We ran r2SCAN+rVV10 on mercury incorporated on the silver sublattice (HgAg) in Rb3KAg2P2 (No. 6) (substituted fraction x = 1/8) and found that its ΔE_sub is 0.78 eV.
When Ni substituting for Zn in ZnIn7 (Fm-3m) (1 in 4) is calculated with DFT (r2SCAN) (remark: doubtful), the ΔE_sub is 0.51 eV.
When Co substituting for Pt in PtPdCuSn (I-4m2) (1 in 8) is calculated with optPBE-vdW (remark: doubtful: it includes the strain energy of another functional's geometry), the ΔE_sub is 0.92 eV.
When strontium incorporated on the potassium sublattice (SrK) (9-fold site) in K3Ni2F7 (No. 139) (substituted fraction x = 1/6) is calculated with r2SCAN+rVV10 (remark: not the ground state), the ΔE_sub is -0.89 eV.
When platinum incorporated on the silicon sublattice (PtSi) in orthorhombic silicon diselenide (substituted fraction x = 1/12) is calculated with rVV10, the ΔE_sub is 1.88 eV.
We ran SevenNet-0 (machine-learned potential) on zirconium incorporated on the calcium sublattice (ZrCa) in Ca2AgCu3Sn4 (No. 21) (substituted fraction x = 1/6) and found that its ΔE_sub is 1.20 eV.
We ran DFT (r2SCAN) on cobalt incorporated on the iridium sublattice (CoIr) in Mg6IrBi2 (No. 157) (substituted fraction x = 1/6) and found that its ΔE_sub is 1.73 eV.
When indium incorporated on the germanium sublattice (InGe) (site 4 of 4) in Sn5Ge7 (No. 3) (substituted fraction x = 1/14) is calculated with hybrid DFT (HSE06) (remark: doubtful: it includes the strain energy of another functional's geometry), the ΔE_sub is 0.44 eV.
When a substitutional silver impurity (Ag_V) in bcc vanadium (substituted fraction x = 1/54) is calculated with PET-MAD-S 1.6 (machine-learned potential), the ΔE_sub is 0.77 eV.
When lead incorporated on the indium sublattice (PbIn) in In2Ga2PAs3 (No. 38) (substituted fraction x = 1/8) is calculated with DFT (PBEsol) (remark: doubtful), the ΔE_sub is 1.27 eV.
We ran DFT (PBEsol) on scandium incorporated on the tin sublattice (ScSn) in NiAs-type SnCu (substituted fraction x = 1/16) (remark: doubtful) and found that its ΔE_sub is -0.27 eV.
When cobalt incorporated on the platinum sublattice (CoPt) (next to 5 Pt, 8 Sc and 1 Zn) in Sc5Pt4Zn (No. 123) (substituted fraction x = 1/16) is calculated with DFT (PBEsol), the ΔE_sub is 1.78 eV.
We ran MACE-MPA-0 (machine-learned potential) on iridium incorporated on the indium sublattice (IrIn) in CuAu-type copper indium sulfide (substituted fraction x = 1/8) and found that its ΔE_sub is 2.08 eV.
When zirconium incorporated on the titanium sublattice (ZrTi) in CaTiSb2 (No. 166) (substituted fraction x = 1/7) is calculated with PET-OMAD-S (machine-learned potential), the ΔE_sub is -0.55 eV.
When Ge substituting for Sb in AuSnSb (F-43m) (1 in 8) is calculated with hybrid DFT (HSE06) (remark: doubtful: it includes the strain energy of another functional's geometry), the ΔE_sub is 0.40 eV.
We ran r2SCAN-L on W substituting for Nb in Nb2Pd9Bi (P4/mmm) (1 in 4) (remark: doubtful: it includes the strain energy of another functional's geometry) and found that its ΔE_sub is 1.93 eV.
We ran AM05 on gold incorporated on the platinum sublattice (AuPt) in BaPtSi3 (No. 107) (substituted fraction x = 1/5) (remark: doubtful: it includes the strain energy of another functional's geometry) and found that its ΔE_sub is 1.13 eV.
When chlorine incorporated on the tellurium sublattice (ClTe) in Pd6SnTe2 (No. 157) (substituted fraction x = 1/12) is calculated with MACE-MPA-0 (machine-learned potential), the ΔE_sub is 0.82 eV.
We ran DFT (r2SCAN) on gallium incorporated on the gold sublattice (GaAu) in Au4Cu4Ge (No. 139) (substituted fraction x = 1/12) (remark: doubtful) and found that its ΔE_sub is -0.28 eV.
We ran DFT (r2SCAN) on Al substituting for Si (next to 3 Ge and 1 Si) in SiGe (Cm) (1 in 18) and found that its ΔE_sub is 0.55 eV.
When silicon incorporated on the germanium sublattice (SiGe) in Ba4GeTeI2 (No. 10) (substituted fraction x = 1/4) is calculated with PBEsol+D3(BJ) (remark: doubtful: it includes the strain energy of another functional's geometry), the ΔE_sub is 0.57 eV.
We ran DFT (PBEsol) on zinc incorporated on the silicon sublattice (ZnSi) in Mn5Si3-type Zr5Si3 (No. 193) (substituted fraction x = 1/12) (remark: doubtful) and found that its ΔE_sub is 1.89 eV.
When indium incorporated on the magnesium sublattice (InMg) in Ca2MgZn4Ge3 (No. 115) (substituted fraction x = 1/4) is calculated with BEEF-vdW (remark: doubtful: it includes the strain energy of another functional's geometry), the ΔE_sub is 0.29 eV.
We ran MACE-MPA-0 (machine-learned potential) on gold incorporated on the platinum sublattice (AuPt) in TiTaPtAl3 (No. 38) (substituted fraction x = 1/6) and found that its ΔE_sub is 0.98 eV.